r2SCAN meta-GGA predicts that triclinic Hf2SnSiO8 (P-1) (remark: doubtful: it includes the strain energy of another functional's geometry) has an energy of mixing from Sn3SiO8 and Hf3SiO8 in the R-3 structure of -1.397 meV/atom. DFT (PBE) gives a (11-20) slab of ScB2 (approx. thickness 11 Å, Zr instead of the outermost Sc) a density of states within about 0.2 eV of the Fermi level of 0.411 states/eV per atom. DFT (PBEsol) gives cubic Li3Mg5 (Im-3m) a density of states within about 0.4 eV of the Fermi level of 0.352 states/eV per atom, a highest zone-centre vibration of the computed cell of 314.8 cm⁻¹ and an energy of mixing from Li and Mg in the Im-3m structure of -63.33 meV/atom. HSE06 hybrid DFT gives monoclinic Sc3Y2AlN6 (C2) a computed band gap of 1.49 eV.